Calculated properties

r2SCAN gives TiMnPdCd in #47 (remark: doubtful) an electronic DOS in a window of about ±0.4 eV centered on the Fermi energy of 0.685 states/eV per atom, a degree of spin polarisation around E_F of -27.54 % and a largest atomic spin magnetic moment of 3.714 μB.
HSE06 gives a neutral vacant Mg site (VMg) in MgRh2NiC in #123 (30-atom cell) an electronic DOS in a window of about ±0.4 eV centered on the Fermi energy of 0.429 states/eV per atom.
r2SCAN predicts that WAl5 in #182 has an electronic DOS in a window of about ±0.4 eV centered on the Fermi energy of 0.183 states/eV per atom.
PBEsol predicts that the (001) surface of RbReO4 in I41/a (9.7 Å film) has a surface energy γ of 0.1 J/m2.
TASK predicts that the (11-20) surface plane of KLi2As in #166 (11.0 Å film) has a valence band maximum below the vacuum level of 3.5 eV.
r2SCAN predicts that a neutral vacant Cs site (VCs) in Cs2NbBr2I4 in #139 (36-atom cell) has a mean outward relaxation of the nearest neighbours around the defect of 0.008 Å and a largest displacement of a host atom of 0.080 Å.
PBEsol+D3(BJ) gives InGaSSe in #156 a calculated electronic band gap of 0.7 eV.
PBEsol predicts that the (11-20) surface of Cd2Zn3S3Se2 in R3m (8.0 Å film) has a surface energy γ of 0.4 J/m2.
HSE06 predicts that neutral interstitial Ge (Ge_i) in BeCu2GeTe4 in #82 (40-atom cell) has a calculated highest occupied to lowest unoccupied eigenvalue gap of 0.629 eV.
r2SCAN gives HfZr5Al6 in #44 (close pair) an electronic DOS in a window of about ±0.4 eV centered on the Fermi energy of 0.687 states/eV per atom and an energy change ΔE on forming the pair from isolated defects of 0.003 eV.
PBEsol predicts that a Ta atom occupying a Zr lattice site (TaZr) (site 1 of 2) in Zr3Ir2NiZnAl2 in #8 (1 in 9) has an electronic DOS in a window of about ±0.4 eV centered on the Fermi energy of 0.544 states/eV per atom.
HISS predicts that an I atom occupying a Te lattice site (ITe) (site 2 of 2) in a sheet of Mo5S7SeTe2 (16.7% I) (remark: doubtful) has an electron affinity χ of 4.2 eV.
HISS gives the (11-20) surface plane of Hf3NbAl2C2 in #156 (4.8 Å film) (remark: doubtful: it includes the strain energy of another functional's geometry) a surface energy γ of 2.6 J/m2.
optB88-vdW predicts that Nb2Au12ZnNi in #139 (remark: doubtful: it includes the strain energy of another functional's geometry) has a formation enthalpy of 0.1 eV per atom.
OFR2 gives LaYP2 in #123 an electronic DOS in a window of about ±0.4 eV centered on the Fermi energy of 0.125 states/eV per atom.
BEEF-vdW gives a Ta atom occupying a Mo lattice site (TaMo) in β-MoGe2 in #139 (1 in 9) an electronic DOS in a window of about ±0.4 eV centered on the Fermi energy of 0.286 states/eV per atom.
r2SCAN gives Ba3LaO4 in P-1 a length of lattice vector a of 3.810 Å, a lattice parameter b of 6.657 Å and a unit-cell edge length c of 6.680 Å.
PBEsol+SOC gives the (010) surface plane of PuOsB4 in #65 (9.4 Å film) (remark: not the ground state) a surface energy γ of 2.9 J/m2.
optB88-vdW gives the (110) surface plane of ScHfIr2 in #123 (8.8 Å film) an electron work function of 4.5 eV.
HSE06 predicts that SnSiGe2 in #115 has a calculated largest gap near E_F of 0.294 eV and a calculated highest occupied to lowest unoccupied eigenvalue gap of 0.294 eV.
r2SCAN gives Ta substituting for Hf in full-Heusler HfNi2Sn in Fm-3m (1 in 8) an electronic DOS in a window of about ±0.4 eV centered on the Fermi energy of 0.464 states/eV per atom.
PBEsol predicts that Sc3AlGe2Se2 in #139 has a B_0 of 83 GPa.
r2SCAN predicts that a Te atom occupying an I lattice site (TeI) (site 1 of 3) in CsBe2I5 in #5 (1 in 20) has a substitutional energy of 1.9 eV.
DD-RSH-CAM predicts that a neutral vacant S site (VS) (site 3 of 6) in Mg3Cd2HgS6 in #8 (36-atom cell) has a calculated largest gap near E_F of 2.802 eV and a calculated highest occupied to lowest unoccupied eigenvalue gap of 2.802 eV.
r2SCAN gives Sn3Bi6SbAs2 in #12 a calculated density of 8.678 g/cm³, a mean nearest-neighbor separation of 3.059 Å, a length of lattice vector a of 7.692 Å, a lattice parameter b of 13.14 Å, a unit-cell edge length c of 7.539 Å and an angle β between the conventional lattice vectors a and c of 109.1 °.
vdW-DF2 predicts that CaPt3Al2 in P6/mmm has a volume per atom of 19 Å³ per atom.
PBEsol gives a (11-20)-oriented film of TbB2 (about 8 Å thick, with Lu for the outermost Tb) a magnetic moment of 1.2 μB/atom.
PBEsol predicts that MgCdHgTe3 in #8 has a formation enthalpy of -0.4 eV per atom.
r2SCAN gives a neutral Ag-on-In antisite (site 1 of 2) in Au12AgIn3 in Amm2 (32-atom cell, from the pure elements) a defect formation enthalpy ΔH_f of 0.4 eV.
MS2 predicts that a neutral Mn-on-Hf antisite in HfTiMn4 in F-43m (24-atom cell, from the pure elements) (remark: doubtful: it includes the strain energy of another functional's geometry) has a defect formation enthalpy ΔH_f of 1.4 eV.
PBEsol predicts that HgGa2Te2Se2 in #1 has a volume per atom of 28 Å³ per atom.
PBEsol gives VCr7 in #139 (remark: without LO-TO splitting) a highest-frequency Γ mode without LO–TO splitting of 350 cm^-1.